{"formula": "trigonal TiPBr", "sg": "P3m1, No. 156", "case": "under biaxial strain of -1.5% in the (0001) plane", "xc": "HSE", "calculated E_g (direct) [eV]": 1.956}
{"formula": "infinite-layer CaCuO2", "case": "under biaxial strain of +3.6% in the (001) plane", "xc": "LDA", "cell parameter a [Å]": 3.922, "lattice parameter c [Å]": 3.059, "mass per unit volume [g/cm3]": 4.787, "mean nearest-neighbour distance [Å]": 2.092, "min. Ca–1NN distance [Å]": 2.487, "longest Ca bond length in the first coordination shell [Å]": 2.487, "experiment": "unstrained CaCuO2 (tetragonal, P4/mmm): a = 3.85, c = 3.16 Å"}
{"formula": "MnZn5O6", "sg": "P3m1", "xc": "LDA", "remark": "doubtful: it includes the strain energy of another functional's geometry", "E_f [eV atom⁻¹]": -1.62}
{"formula": "omega-Zr", "sg": "P6/mmm", "xc": "LDA (VWN)", "DOS within ~0.2 eV of E_F [states/eV per atom]": 1.047, "avg. Fermi velocity v_F [10⁵ m/s]": 3.214}
{"formula": "monoclinic Ge3Si5C4", "sg": "Pm, No. 6", "case": "under biaxial strain of +1.6% in the (100) plane", "xc": "r²SCAN", "cell parameter a [Å]": 4.806, "b-axis lattice constant [Å]": 3.049, "lattice parameter c [Å]": 11.36, "mass per unit volume [g/cm3]": 4.058, "mean nearest-neighbour distance [Å]": 1.945, "min. Si–1NN distance [Å]": 1.851}
{"formula": "monoclinic Ir4Ni4Ge3Si5", "sg": "Pm, No. 6", "xc": "GGA-PBEsol", "E_f [eV atom⁻¹]": -0.55}
{"formula": "TaMoN", "sg": "I-4m2", "xc": "GGA-PBE", "calculated bandgap [eV]": 0.00}
{"formula": "tetragonal Hf2SeSF4", "sg": "P4/mmm, No. 123", "xc": "GGA-PBE", "E_f [eV atom⁻¹]": -2.71}